Calculated properties

monoclinic La-Ni-Pt compound La7NiPt4 (Cm, no. 8) by r2SCAN => elastic constant (C11) 83.7 GPa, elastic constant (C12) 49.8 GPa, elastic constant (C13) 39.6 GPa, elastic constant (C22) 89.1 GPa, elastic constant (C23) 38.3 GPa, elastic constant (C33) 72.6 GPa
monoclinic sodium cobalt carbonophosphate (P21, no. 4) by r²SCAN+U => elastic constant (C44) 3.3 GPa, elastic constant (C55) 40.9 GPa, elastic constant (C66) 28.7 GPa, elastic constant (C15) 7.1 GPa, elastic constant (C25) 4.1 GPa, elastic constant (C35) -0.3 GPa